{"formula": "originally adsorbate-free (001) facet of anatase TiO₂ after an uptake of 0.8 HF per nm²", "case": "surface area of 1.28 nm² per cell", "xc": "r2SCAN+rVV10", "remark": "a rebuilt layer, which a real surface needn't reach; the starting surface has a lower form", "mean net atomic charge (Bader) before modification, surface Ti that gains 1 added F neighbors [e]": 2.29, "mean atoms-in-molecules (AIM) Bader charge after the modification for surface Ti having 1 added F in its coordination shell [e]": 2.29, "dbb(Ti–O), mean over intact back bonds, before modification, surface Ti bonded to 1 added F [Å]": 1.945, "mean bond distance from surface Ti carrying 1 added F to its back-bonded O neighbors, intact bonds, after modification [Å]": 1.866}